DFT results

Formula & Space group & Case & experiment & Theory & Remark & Result \\
\hline
aluminum nitride(10-10) surface & - & film thickness 10.8 Å & AlN (P63mc): ionisation energy = 9.5 eV (air-exposed epitaxial film, unchanged after sputter and anneal, synchrotron ARUPS) & HSE06@PBE & - & E_vac − E_VBM 6.6 eV \\
C54 titanium disilicide(001) surface & Fddd, No. 70 & film thickness 6.4 Å & - & PBE & - & density of electronic states g(E) within roughly 0.2 eV on either side of the Fermi level 0.927 states/eV per atom \\
NbSn2(010) surface & Fddd, No. 70 & film thickness 7.4 Å & - & LDA & doubtful: it includes the strain energy of another functional's geometry & γ_surf 1.5 J/m^2 \\
VRuN(100) surface & I-4m2, No. 119 & film thickness 6.1 Å & - & r2SCAN & - & work function φ 4.2 eV \\
TaNbB4 & Immm, No. 71 & - & - & LAK & doubtful: it includes the strain energy of another functional's geometry & enthalpy of mixing ΔH_mix from the P6/mmm end members TaB2 and NbB2 -5.135 meV per atom \\
cinnabar-type mercury telluride(10-10) surface & - & film thickness 5.5 Å & HgTe (F-43m): electron affinity = 5.5 eV & PBE & - & conduction band minimum below the vacuum level 4.1 eV \\
cupric oxide(101) surface & P4_2/mmc, No. 131 & film thickness 5.1 Å & - & LDA & - & density of electronic states g(E) within roughly 0.2 eV on either side of the Fermi level 0.714 states/eV per atom \\
Al3As2Sb(100) surface & I-4m2, No. 119 & film thickness 8.3 Å & - & SevenNet-l3i5 (machine-learned potential) & - & γ_surf 0.6 J/m^2 \\
ZrTiN & Pmn21 & (100) surface, 4.8 Å film & - & PBE & - & work function φ 3.4 eV \\
W3Ge2Si4 & C2/m & (100) surface, 16.0 Å film & - & PBE & - & computed band gap 0.0 eV \\
lithium aluminide & R-3m, No. 166 & neutral lithium vacancy (VLi), biaxially strained by +2% in the (111) plane, supercell of 32 atoms, lithium-rich & - & SevenNet-l3i5 (machine-learned potential) & - & formation enthalpy 0.5 eV \\
BAlP2(11-20) surface & R3m, No. 160 & film thickness 7.0 Å & - & PBEsol & - & mean NN distance 2.040 angstrom; separation of the film's two opposite outermost atomic planes 6.204 angstrom; minimum interatomic distance 1.933 angstrom \\